InAl2N3 (space group Cmc21) was studied in r2SCAN, where its cell length a equals 9.759 Å, its b equals 5.611 Å, its unit-cell parameter c equals 5.199 Å, its crystallographic density Dx equals 4.918 g/cc and its mean nearest-neighbour (NN) spacing equals 1.934 Å. Within HSE06, SrCa3O4 (space group Pm-3m) is found to have a cell length a of 4.901 Å, a crystallographic density Dx of 3.834 g/cc and a mean nearest-neighbour (NN) spacing of 2.451 Å. ZrNbWPd (space group Immm) (+1% uniaxial strain along [010]) was studied in r2SCAN, where its cell length a equals 3.397 Å, its b equals 4.565 Å, its unit-cell parameter c equals 17.96 Å, its crystallographic density Dx equals 11.31 g/cc, its mean nearest-neighbour (NN) spacing equals 2.795 Å and its d_min(Pd–first shell) equals 2.780 Å. ScAlN2 (space group Pmmn) (-1.5% uniaxial strain along [100]) was studied in r2SCAN, where its cell length a equals 2.961 Å, its b equals 4.404 Å, its unit-cell parameter c equals 6.024 Å, its crystallographic density Dx equals 4.225 g/cc, its mean nearest-neighbour (NN) spacing equals 2.058 Å and its d_min(N–first shell) equals 2.008 Å. Mg2Zn3Al (space group R-3m) (-1.6% biaxial strain in the (0001) plane) was studied in r2SCAN, where its cell length a equals 5.125 Å, its unit-cell parameter c equals 13.00 Å, its crystallographic density Dx equals 4.579 g/cc, its mean nearest-neighbour (NN) spacing equals 2.722 Å, its d_min(Zn–first shell) equals 2.562 Å and its maximum distance from Zn to its first-shell neighbors equals 2.623 Å. Within r2SCAN, Ru2PtAl3 (space group Cmmm) (at 3 GPa) is found to have a cell length a of 4.170 Å, a b of 12.55 Å, a unit-cell parameter c of 3.049 Å, a crystallographic density Dx of 9.954 g/cc, a mean nearest-neighbour (NN) spacing of 2.558 Å and a d_min(Al–first shell) of 2.546 Å. Within r2SCAN, Ti3O (space group R-3c) is found to have a cell length a of 5.132 Å, a unit-cell parameter c of 14.29 Å, a crystallographic density Dx of 4.877 g/cc and a mean nearest-neighbour (NN) spacing of 2.065 Å. W5Mo4 (space group I4/mmm) (at 10 GPa) was studied in r2SCAN, where its cell length a equals 9.383 Å, its unit-cell parameter c equals 3.128 Å, its crystallographic density Dx equals 15.71 g/cc, its mean nearest-neighbour (NN) spacing equals 2.707 Å, its d_min(Mo–first shell) equals 2.705 Å and its maximum distance from Mo to its first-shell neighbors equals 2.711 Å.